* amorphous InGaZnO4 quenched at 270 K/ps, O atom (bonded to 2 In and 1 Ga; 3.80 Å from the defect) at an O vacancy (charge 0; the missing O was bonded to 2 In and 1 Ga; nearest metals In at 1.7 Å, In at 1.8 Å, Ga at 2.4 Å, Ga at 3.5 Å and In at 3.7 Å): LAK on r²SCAN geometries (remark: such values missed their lab check; a learned potential made the glass; includes a lasting rearrangement of the glass; the sign means little, as η is near 1) ¹⁷O quadrupole coupling C_Q (eQV_zz/h) 4.71 MHz